compound, symmetry, system, functional, magnetization M [μB/atom], measured
FePdPt2, P4/mmm, -, r²SCAN, 1.17, -
CaFeOS, P21, "+2.4% biaxial strain in the (100) plane, other dimensions held", HISS, 0.00, -
Fe3PtCo2, Cmmm, -, PBEsol, 1.86, -
FeCuC5N6O, I4mm, -2.4% biaxial strain in the (001) plane, HSE06, 0.07, -
AgErS2, R-3m, -, PBEsol, 0.73, -
stannite-type copper manganese tin selenide, -, -, PBEsol, 0.59, -
Ca2EuLa3Zn3In3, Imm2, -, PBEsol, 0.60, -
CoC2N2S2, C2/m, at 1 GPa, HSE06, 0.43, -
MoCoPt2, Cmcm, -, r²SCAN, 0.58, -
Co2PtNi, I4/mmm, -2% biaxial strain in the (100) plane, AM05, 1.15, -
MnFe2Al3, P4/mmm, at 8 GPa, WC, 0.53, -
gupeiite (triiron silicide), -, -, rMS-RPBEl, 1.26, "saturation moment per atom = 1.2 μB (DO3, extrapolated to 0 K)"